Calculated properties

- amorphous In-Ga-Zn oxide (In:Ga:Zn = 5:1:6), In atom (with a share of the trapped electrons; neighbours O at 2.09, 2.25 and 2.32 Å; H at 2.21 Å; nearest metal In at 2.88 Å; 1.92 Å from the defect) at an O vacancy holding one H (charge -1; as H on metal; the missing O was bonded to 3 In; nearest metals In at 1.9 Å, In at 2.2 Å, In at 2.4 Å, In at 2.5 Å and Ga at 3.6 Å): r²SCAN (remark: not checked against measurements; a learned potential made the glass; it may ionize in a larger cell; metals trap two of the electrons, and in HSE06 such forms are almost never as stable as charge +1; includes a lasting rearrangement of the glass; without the cell's charged background, about 0.2 eV higher per unit of positive charge; with the core hole its sign may differ) initial-state contribution to the In 1s binding energy shift from the average over In atoms in the defect-free film 0.59 eV, initial-state In 1s core-level binding energy shift relative to the same atom in the defect-free structure 0.68 eV
- gas-phase dissociation La(OMe)2 → La(OMe) + OCH3: PBE0-D3(BJ)//ωB97X-D3(BJ) (remark: not checked against measurements) BDE at 0 K 4.54 eV